indium gallium zinc oxide (InGaZnO4) (P2/m, monoclinic), vacancy-hafnium pair (V_Ga–Hf_In), ordered cation sublattice, on the In site of 6 O neighbours (2.19 Å mean bond length), net spin 0 μB at +2, 1 μB at +1, in metastable states at +2 and +1 | DFT (r2SCAN) (remark: the same atoms are lower as another defect; the spin is unsure; may be a broken-symmetry spin state; such values missed their lab check) | PL FWHM (0 K, electron capture, initial charge +2) 0.37 eV
alpha-aluminum(III) oxide, hydrogen-silicon pair (H_i–Si_Al), spin-polarized, total moment 1 μB at charge state +1 and 0 μB at charge state 0, not the lowest-energy structure but a metastable one at charge state 0 | hybrid DFT (HSE06) (remark: one charge is never the lowest (negative U); such values missed their lab check) | PL FWHM (0 K, electron capture, initial charge +1) 0.84 eV | emission FWHM at 0 K for hole capture in charge state 0 0.88 eV
monoclinic hafnium(IV) oxide, titanium-magnesium pair (Ti_Hf–Mg_Hf), M_tot = 0 μ_B at q = -2, M_tot = 1 μ_B at q = -3 | DD-r2SCAN (remark: the pair isn't bound at some charges; the host also self-traps holes; such values missed their lab check) | emission FWHM at 0 K for hole capture in charge state -3 0.58 eV
4H-SiC (P63mc), vanadium (V, which isn't a vacancy) on Si's site next to a vacancy of C, on the hexagonal site of C and the hexagonal site of Si, net spin 1 μB at charge +2 and 2 μB at charge +1, in a metastable form at charge +2 | hybrid DFT (HSE06) (remark: such values missed their lab check) | PL FWHM (0 K, electron capture, initial charge +2) 0.36 eV
rutile titanium(IV) oxide, iridium replacing titanium, M_tot = 1 μ_B at q = 0, M_tot = 0 μ_B at q = -1 | DFT (r2SCAN) (remark: depends on the cell's size; the host also self-traps holes; such values missed their lab check) | emission FWHM at 0 K for hole capture in charge state -1 0.44 eV
wurtzite aluminium nitride, rhenium replacing aluminum, M_tot = 1 μ_B at q = +3, M_tot = 2 μ_B at q = +2 | HISS (remark: such values missed their lab check) | PL FWHM (0 K, electron capture, initial charge +3) 0.58 eV
cubic diamond (carbon), indium substitutional, M_tot = 2 μ_B at q = +1, M_tot = 1 μ_B at q = 0 | DFT (r2SCAN) (remark: such values missed their lab check) | PL FWHM (0 K, electron capture, initial charge +1) 0.12 eV